Calculated properties

When O on C's site near the interface of SiO2 on the polar faces of 4H-SiC (3.6 Å into the 4H-SiC from interface 2, the C face, (000-1), of 4H-SiC against SiO2, at a site bonded to 4 Si) is calculated with HISS (remark: one site in one model; a metastable level in HSE06; the same calculation in HSE06 missed its lab check), the (+2/+1) charge transition level above the VBM of 4H-SiC is 1.93 eV and the (+1/0) charge transition level above the VBM of 4H-SiC is 1.62 eV.